Simulation summary

[DFT-HSE06] 2H-WSe₂ [#194], point defect C_Se, each chemical potential set to the energy per atom of the pure element (remark: not checked against measurements): formation energy with Fermi level in mid gap = 3.26 eV, most stable charge with Fermi level in mid gap = 0.00 e, formation energy with Fermi level at valence band top (charge 0) = 3.26 eV, formation energy with Fermi level at valence band top (charge -1) = 4.06 eV
[rev-vdW-DF2 with HSE06 band edges] Si₂CN₄ [#41], point defect Clᵢ, each chemical potential set to the energy per atom of the pure element (remark: a lower state may be missing; not checked against measurements): formation energy with Fermi level in mid gap = 0.29 eV, most stable charge with Fermi level in mid gap = -1 e
[r2SCAN with HSE06 band edges] α-quartz SiO2 [P3221], interstitial N, with the pure elements as reservoirs (remark: a lower state may be missing; not checked against measurements): formation energy with Fermi level in mid gap = 4.55 eV, most stable charge with Fermi level in mid gap = 0.00 e
[r2SCAN+rVV10 with HSE06 band edges] α-GeTe [R3m], interstitial Mn, with the pure elements as reservoirs (remark: a lower state may be missing; not checked against measurements): formation energy with Fermi level in mid gap = 0.81 eV, most stable charge with Fermi level in mid gap = 1 e
[rev-vdW-DF2 with HSE06 band edges] h-BN [#194], point defect Naᵢ, each chemical potential set to the energy per atom of the pure element (remark: a lower state may be missing; not checked against measurements): formation energy with Fermi level in mid gap = 0.97 eV, most stable charge with Fermi level in mid gap = 1 e
[DFT-HSE06] ZnInGaO4 [R3m], Be on Ga's site, with the pure elements as reservoirs (remark: not checked against measurements): formation energy with Fermi level in mid gap = 0.94 eV, most stable charge with Fermi level in mid gap = -1 e, formation energy with Fermi level at valence band top (charge +1) = 0.36 eV, formation energy with Fermi level at valence band top (charge 0) = 1.15 eV, formation energy with Fermi level at valence band top (charge -1) = 2.45 eV
[DFT-HSE06] rhombohedral Sb2Te3 [R-3m], B on Sb's site, with the pure elements as reservoirs (remark: an unsure finite-size correction; not checked against measurements): formation energy with Fermi level in mid gap = 1.82 eV, most stable charge with Fermi level in mid gap = 0.00 e, formation energy with Fermi level at valence band top (charge 0) = 1.82 eV
[rev-vdW-DF2 with HSE06 band edges] zinc-blende GeSi [#216], point defect As_Ge, each chemical potential set to the energy per atom of the pure element (remark: not checked against measurements): formation energy with Fermi level in mid gap = 0.35 eV, most stable charge with Fermi level in mid gap = 1 e
[r2SCAN with HSE06 band edges] wurtzite GaN, point defect Asᵢ, each chemical potential set to the energy per atom of the pure element (remark: a lower state may be missing; not checked against measurements): formation energy with Fermi level in mid gap = 7.93 eV, most stable charge with Fermi level in mid gap = 1 e
[DFT-HSE06] monoclinic ZrO₂, point defect Re_Zr, each chemical potential set to the energy per atom of the pure element (remark: a hybrid suits this metal reservoir poorly; not checked against measurements): formation energy with Fermi level in mid gap = 7.29 eV, most stable charge with Fermi level in mid gap = 1 e, formation energy with Fermi level at valence band top (charge +3) = 1.16 eV, formation energy with Fermi level at valence band top (charge +2) = 2.64 eV, formation energy with Fermi level at valence band top (charge +1) = 4.66 eV, formation energy with Fermi level at valence band top (charge 0) = 7.63 eV
[r2SCAN with HSE06 band edges] B-Nb₂O₅, point defect Mg_Nb, each chemical potential set to the energy per atom of the pure element (remark: not checked against measurements): formation energy with Fermi level in mid gap = 4.92 eV, most stable charge with Fermi level in mid gap = -3 e
[DFT-HSE06] Pb₂ZrTiO₆ [#160], point defect P_Ti, each chemical potential set to the energy per atom of the pure element (remark: a hybrid suits this metal reservoir poorly; not checked against measurements): formation energy with Fermi level in mid gap = 4.91 eV, most stable charge with Fermi level in mid gap = 1 e, formation energy with Fermi level at valence band top (charge +1) = 2.95 eV, formation energy with Fermi level at valence band top (charge -1) = 8.41 eV